First-principles data

Task: estimate the vdW-DF-cx result for neutral Vac_{Sb} (site 5 of 6) in InGaAl4Sb6 (P1) (24-atom simulation cell) (remark: doubtful).
Answer: total spin magnetic moment of the cell 0.004 μB and largest atomic spin magnetic moment 0.000 μB

Q: What does DFT-r2SCAN give for B_{Si} in Ba3SiO5 (I4/mcm) (1/8 substitution)?
A: The total spin magnetic moment of the cell is 1 μB and the largest atomic spin magnetic moment is 0.079 μB.

Q: What does DFT-r2SCAN give for neutral Vac_{Cd} (site 6 of 6) in Cd6S2SeTe3 (P3m1) (36-atom simulation cell) (remark: doubtful: the moment doesn't fit the electron count, so bands are partly filled on this k-mesh)?
A: The total spin magnetic moment of the cell is 0.666 μB and the largest atomic spin magnetic moment is 0.050 μB.

Task: estimate the DFT-PBEsol result for neutral Vac_{I} (site 2 of 2) in RbAuI4O12 (C2) (36-atom simulation cell).
Answer: total spin magnetic moment of the cell 1 μB

Task: estimate the DFT-PBEsol result for As_{Se} (site 2 of 5) in Cd7ZnSe5Te3 (Pm) (1/10 substitution) (remark: doubtful).
Answer: total spin magnetic moment of the cell 0.333 μB and largest atomic spin magnetic moment 0.098 μB

Task: estimate the DFT-HSE06 result for Ru_{Fe} in TiFeO4 (I-4m2) (1/5 substitution) (remark: doubtful).
Answer: total spin magnetic moment of the cell 14 μB and largest atomic spin magnetic moment 3.823 μB

Task: estimate the r²SCAN+D3(BJ) result for Zr_{Mg} in Mg2Si (Fm-3m) (6.25% Zr doping) (remark: doubtful: the moment doesn't fit the electron count, so bands are partly filled on this k-mesh).
Answer: total spin magnetic moment of the cell 1.617 μB and largest atomic spin magnetic moment 0.519 μB

Q: What does r²SCAN+rVV10 give for neutral Vac_{Mn} in Mg3MnO4 (Cmmm) (32-atom simulation cell)?
A: The total spin magnetic moment of the cell is 5 μB and the largest atomic spin magnetic moment is 4.311 μB.

Task: estimate the DFT-r2SCAN result for neutral Vac_{Cd} (site 1 of 3) in MgCd3S3Se (Pm) (32-atom simulation cell) (remark: doubtful).
Answer: total spin magnetic moment of the cell 1.924 μB

Task: estimate the r²SCAN+D3(BJ)-ATM result for V substituting for Ag in AgAlTe2 (I-42d) (1 in 8).
Answer: total spin magnetic moment of the cell 4 μB and largest atomic spin magnetic moment 3.116 μB

Q: What does r²SCAN+D3(BJ) give for Nb_{Zr} (site 1 of 3) in HfZr3S7Se (P3m1) (1/9 substitution) (remark: doubtful)?
A: The total spin magnetic moment of the cell is 0.980 μB.

Task: estimate the DFT-PBEsol result for neutral Vac_{N} (next to 3 Si) in GeSi5N8 (I-4) (28-atom simulation cell).
Answer: total spin magnetic moment of the cell 1 μB and largest atomic spin magnetic moment 0.078 μB

Q: What does DFT-PBEsol give for Au_{Si} (site 2 of 2) in α-Si3N4 (P31c) (1/12 substitution) (remark: doubtful)?
A: The total spin magnetic moment of the cell is 0.500 μB and the largest atomic spin magnetic moment is 0.096 μB.

Q: What does DFT-PBEsol give for neutral H_{i} in RbTlC2O6 (R-3) (30-atom simulation cell)?
A: The total spin magnetic moment of the cell is 1 μB and the largest atomic spin magnetic moment is 0.218 μB.

Q: What does BLYP give for neutral Vac_{Zr} (8-fold site) in Zr3SiO8 (I-42m) (24-atom simulation cell)?
A: The total spin magnetic moment of the cell is 4 μB and the largest atomic spin magnetic moment is 0.488 μB.

Q: What does DFT-PBEsol give for Bi_{Cd} in chalcopyrite CdSiP2 (1/10 substitution) (remark: doubtful)?
A: The total spin magnetic moment of the cell is 0.257 μB and the largest atomic spin magnetic moment is 0.037 μB.

Task: estimate the DFT-r2SCAN result for neutral Va_{Pt} (site 1 of 5) in VMoPt14 (P4/mmm) (32-atom simulation cell) (remark: doubtful).
Answer: total spin magnetic moment of the cell 1.041 μB

Task: estimate the DFT-r2SCAN result for neutral Li_{i} in Engel's salt (KMgH9C2O10) (46-atom simulation cell).
Answer: total spin magnetic moment of the cell 1 μB and largest atomic spin magnetic moment 0.277 μB

Q: What does r²SCAN+rVV10 give for S_{Cl} in a sheet of MnSn2O2Cl2 (1/10 substitution) (remark: not the ground state)?
A: The total spin magnetic moment of the cell is 24 μB and the largest atomic spin magnetic moment is 4.295 μB.

Q: What does DFT-HSE06 give for neutral H_{i} in Cs2LiPO4 (Cmc21) (32-atom simulation cell)?
A: The total spin magnetic moment of the cell is 1 μB.

Q: What does r²SCANh give for neutral Li_{i} in PbVAsO6 (P312) (27-atom simulation cell)?
A: The total spin magnetic moment of the cell is 1 μB and the largest atomic spin magnetic moment is 0.381 μB.

Q: What does optB88-vdW give for neutral Vac_{S} (site 4 of 4) in ZrNb2MoS8 (Imm2) (24-atom simulation cell) (remark: doubtful: a missing or small moment may come from starting with too little spin, or none)?
A: The total spin magnetic moment of the cell is 0.003 μB and the largest atomic spin magnetic moment is 0.001 μB.

Q: What does r²SCAN+D3(BJ) give for a neutral O vacancy (site 4 of 4) in YTiSi2O7 (C2) (33-atom cell)?
A: The total spin magnetic moment of the cell is 3 μB and the largest atomic spin magnetic moment is 0.769 μB.

Q: What does DFT (LDA) give for neutral Na_{Ni} in Na2NiSnO4 (P2/m) (32-atom simulation cell)?
A: The total spin magnetic moment of the cell is 5 μB and the largest atomic spin magnetic moment is 1.278 μB.

Task: estimate the HSE06+D3(BJ) result for Bi substituting for Si in InSiTe3 (P-31m) (8.33% Bi) (remark: doubtful).
Answer: total spin magnetic moment of the cell 0.500 μB and largest atomic spin magnetic moment 0.089 μB

Task: estimate the DD-r²SCANH result for a neutral Zn vacancy (site 2 of 2) in Mg3Cd3Zn2S8 (P-4) (32-atom cell).
Answer: total spin magnetic moment of the cell 2 μB and largest atomic spin magnetic moment 0.321 μB

Task: estimate the WC result for Bi_{Sr} in tetragonal SrTiO3 (I4/mcm) (1/8 substitution) (remark: doubtful).
Answer: total spin magnetic moment of the cell 0.009 μB and largest atomic spin magnetic moment 0.001 μB

Task: estimate the r²SCAN+rVV10 result for Sc_{Ti} in TiMnPtAl (F-43m) (1/8 substitution) (remark: doubtful: the moment doesn't fit the electron count, so bands are partly filled on this k-mesh).
Answer: total spin magnetic moment of the cell 20.56 μB and largest atomic spin magnetic moment 3.305 μB

Q: What does HSE03 give for neutral Vac_{Mg} (next to 2 Ga and 10 Mg) in Mg14CrGa (P-6m2) (32-atom simulation cell) (remark: doubtful)?
A: The total spin magnetic moment of the cell is 8.555 μB.

Q: What does rVV10 give for Co substituting for B in Tl3BS3 (P21/m) (1 in 4)?
A: The total spin magnetic moment of the cell is 4 μB and the largest atomic spin magnetic moment is 2.242 μB.

Task: estimate the HISS result for neutral Sb_{Te} (4-fold site) in a sheet of Sb2Te5 (35-atom simulation cell) (remark: doubtful).
Answer: total spin magnetic moment of the cell 1 μB

Q: What does SCAN give for Fe_{Cd} in CdTe (1/16 substitution)?
A: The total spin magnetic moment of the cell is 4 μB and the largest atomic spin magnetic moment is 3.396 μB.